Compound; Symmetry; System; Theory; Remark; Result
reaction NiCl2* → NiCl* + Cl* on Ni-terminated δ-Ni2Si(100) (axes b < a < c) precovered with 5.7 Cl per nm²; -; supercell area of 1.05 nm²; r2SCAN+rVV10//rev-vdW-DF2; "the same calculation in rev-vdW-DF2 missed its lab check on clean surfaces' barriers; an adsorbed state may be short-lived; the saddle has no imaginary mode on a rigid slab"; transition-state energy relative to the separately adsorbed products 0.87 eV
amorphous In-Ga-Zn-O (In:Ga:Zn = 1:4:1); -; "Zn atom (bonded to 4 O; 3.58 Å from the defect) at interstitial H (charge -1; as H on metal; nearest metals Ga at 1.6 Å, Zn at 1.8 Å, Ga at 2.8 Å, Ga at 2.9 Å and In at 3.1 Å)"; r²SCAN; "not checked against measurements; a learned potential made the glass; usually not the lowest form at this charge; includes a lasting rearrangement of the glass; without the cell's charged background, about 0.2 eV higher per unit of positive charge; with the core hole its sign may differ"; "initial-state Zn 1s core-level binding energy shift relative to the Zn average in the defect-free film 0.01 eV; initial-state contribution to the Zn 1s binding energy shift, referenced to the same atom with no defect present -0.21 eV"
wurtzite GaN; P63mc; B on Ga's site next to Mn on Ga's site, charge +1, spin 3/2, about C1 symmetry, nucleus: B with 4 N at 1.65 to 1.67 Å, part of the defect, 3.15 Å from the atom with the most spin; DD-PBE0 on HSE06 geometries; -; "isotropic ¹¹B hyperfine coupling constant 5.22 MHz; dipolar hyperfine coupling T of ¹¹B (A∥ = a_iso + 2T) 1.02 MHz; ¹¹B quadrupolar coupling constant C_Q 0.19 MHz; ∫(ρ↑ − ρ↓) dV over the atom's Voronoi cell 0.017 electrons"
OH-terminated α-cristobalite SiO2(101) with 4.9 OH nm⁻² as single silanols; -; "reaction O-Zr(MeCp)2(OMe)* + NH3 → O-Zr(MeCp)2(NH2)* + MeOH (co-reactant's ligand exchange; following O-H* + Zr(MeCp)2Me(OMe) → O-Zr(MeCp)2(OMe)* + CH4; the grafted Zr is bonded to one O of the surface), cell area 1.63 nm²"; r2SCAN+rVV10; -; "pre-reaction HOMO level of the slab relative to E_vac -5.47 eV; E_LUMO − E_vac of the slab before reaction -1.69 eV; vacuum-referenced highest occupied level of the reacted slab once any volatile product has desorbed -5.58 eV; slab ε_LUMO referenced to the vacuum level (after the step, any evolved gas removed) -1.38 eV"
Si-Si bond-breaking attack of HF2⁻(aq) on the Si(SiH3)F2-SiH3 cluster model of silicon; -; with 4 extra explicit water molecules and 1 M etchant, via an associative route; LC-ωPBE-D3(BJ)/SMD//B3LYP-D4; "this method missed its lab check; the change with temperature is unreliable"; log10 of the pseudo-first-order Eyring rate constant per bond in s⁻¹ at 80 °C and 1 mol/L etchant 0.6
Al(N(CH3)2)(CH3O)* ⟶ Al(CH3O)* + N(CH3)2* over the Al termination of D023-type ZrAl3(110); -; -; optB88-vdW//rev-vdW-DF2; the same calculation in rev-vdW-DF2 missed its lab check; activation barrier relative to the adsorbed reactant 0.86 eV
HfO2 in the antipolar Pbca structure, dual-substituted on the cation sublattice with 6.25% Y and 6.25% Nb; -; epitaxial constraint: polar phase (001), biaxial strain +2%, orientation of lowest energy for this phase, 1 SQS, Hf28Y2Nb2O64; LDA; not checked against measurements; relative energy with respect to the ferroelectric Pca2_1 film -24.8 meV per formula unit
the reaction HfCp2Cl2* → HfCp2Cl* + Cl* on Hf/N-terminated HfN(100); -; -; r2SCAN+rVV10//rev-vdW-DF2; "the same calculation in rev-vdW-DF2 missed its lab check; the saddle has no imaginary mode on a rigid slab"; "activation barrier relative to the adsorbed reactant 0.57 eV; saddle-point energy with respect to the gaseous reactant -1.69 eV"
H loss from CH2C* to give CHC* and H* on the Al-terminated (110) facet of Al3Ti already carrying 10.7 C adatoms per nm²; -; supercell area of 1.4 nm²; harmonic transition-state theory on optB88-vdW//rev-vdW-DF2; "the same calculation in rev-vdW-DF2 missed its lab check on clean surfaces' barriers; the surface itself rearranges; the layer rearranges into a lower form than its reference; the layer has a lower arrangement that the search missed; counts from the reactant's rearranged layer; may include a further rebuilding of the surface"; "log10(k_1/s⁻¹), forward step, T = 200 °C 7.4; log10(k_1/s⁻¹), forward step, T = 300 °C 8.4; log10(k_1/s⁻¹), forward step, T = 400 °C 9.1"
α-aluminium fluoride; R-3c, No. 167; Mn_{Al}; DD-RSH-CAM; this charge state isn't settled; "shortest Mn–F separation, defect charge 0 1.83 Å; distance of the Mn atom from the lattice site, charge 0 0.00 Å; shortest Mn–F separation, defect charge -1 2.01 Å; distance of the Mn atom from the lattice site, charge -1 0.00 Å"
α-germanium; -; Cr_{Ge}, at the measured lattice, charge -1, spin 3/2, about C3v symmetry, nucleus: Ge with 4 Ge at 2.43 to 2.46 Å, 3.96 Å from the atom with the most spin, mean of 3 alike; DD-PBE0 on HSE06 geometries; "may be spin-contaminated; sensitive to the k-mesh"; ∫(ρ↑ − ρ↓) dV over the atom's Voronoi cell 0.000 electrons
Ta4N5; I4/m; H trapped at a vacancy of N, the lowest of the inequivalent N sites; r²SCAN; not checked against measurements; "log10 of the vacancy concentration per host atom required to trap 50% of the H at 100 °C -20.9; log10 of the vacancy concentration per host atom required to trap 50% of the H at 400 °C -11.6; log10 of the vacancy concentration per host atom required to trap 50% of the H at 800 °C -7.3"
InAs (space group F-43m) doped with 5.6×10²⁰ cm⁻³ Sn occupying 3.12% of the As sublattice; -; periodically arranged neutral impurities, cell dimensions from r2SCAN+rVV10 for the undoped crystal, no spin-orbit interaction; LAK on r2SCAN geometries; not checked against measurements; E_V − E_F (undoped host with the same number of holes in jellium) 0.175 eV
MFM capacitor at V = 0 (film: Pca21 ZrO2 (001), both electrodes: W (110)); -; 8 cation planes thick, bcc W strained to fit the film, abrupt single-domain model, polarization counted from cubic fluorite, with 1/2 O added for each outermost cation at its top interface, polarized away from the top interface, planes counted from the interface that the polarization points away from; r2SCAN+rVV10; not checked against measurements; "plane-resolved DOS at E = E_F in cation plane no. 1 0.059 per eV per cation; plane-resolved DOS at E = E_F in cation plane no. 2 0.0034 per eV per cation; plane-resolved DOS at E = E_F in cation plane no. 3 0.00019 per eV per cation; plane-resolved DOS at E = E_F in cation plane no. 4 1.8e-05 per eV per cation; plane-resolved DOS at E = E_F in cation plane no. 5 5e-05 per eV per cation; plane-resolved DOS at E = E_F in cation plane no. 6 0.00060 per eV per cation"
(111)-oriented aluminum with 7.3 × 10¹⁴ fluorine atoms/cm² added to its bare surface; -; recoil ejection of AlF from the surface, recoil of 5.364 eV along the outward normal given to the entire AlF group with the ligands it shares with neighbours, 7 Al–Al and 1 F–Al surface bonds, Al 4.69 Å beneath the top atom, cell area 0.83 nm², 0 K, one trajectory; r2SCAN molecular dynamics; -; "mag. moment on the AlF (atomic spheres, 126.13 fs) 0.00 μ_B; mag. moment on the AlF (atomic spheres, 168.63 fs) 0.00 μ_B; mag. moment on the AlF (atomic spheres, 224.2 fs) 0.00 μ_B; mag. moment on the AlF (atomic spheres, 289.58 fs) 0.00 μ_B; mag. moment on the AlF (atomic spheres, 358.23 fs) 0.00 μ_B"
amorphous In-Ga-Zn oxide (In:Ga:Zn = 5:1:6); -; "Ga atom (neighbours O at 1.85, 1.87 and 1.90 Å; nearest metal Zn at 2.78 Å; 1.83 Å from the defect) with the most spin in its sphere at an O vacancy holding one H (charge 0; as H on metal; the missing O was bonded to 1 In, 1 Ga and 1 Zn; nearest metals Zn at 1.7 Å, Ga at 1.8 Å, In at 2.3 Å, Zn at 3.4 Å and Zn at 3.5 Å)"; HSE06 on r2SCAN geometries; "not checked against measurements; a learned potential made the glass; it may ionize in a larger cell; this method's Ga and In couplings were 30 to 70% too small in two measured radicals; the isotropic part lacks core polarization; this form is never the stable one in HSE06"; "isotropic ⁶⁹Ga hyperfine interaction A_iso 1828 MHz; gallium-69 principal hyperfine value of least magnitude 1756 MHz; intermediate-magnitude principal value of the ⁶⁹Ga hyperfine tensor 1758 MHz; largest-magnitude principal value of the ⁶⁹Ga hyperfine tensor 1969 MHz"